## Ba$_{2}$TiMnSb$_{4}$ (barium titanium manganese antimonide) in I$\bar{4}$m2, no. 119, (1 0 0) face, 11.1 Å thick layer
GGA-PBE results
remark: doubtful
E$_{surf}$: 0.69 J m-2

## SnTe2 in Pa-3, (001) surface, 14.9 Å film
r²SCAN results
remark: doubtful: it includes the strain energy of another functional's geometry
E$_{surf}$: 0.07 J m-2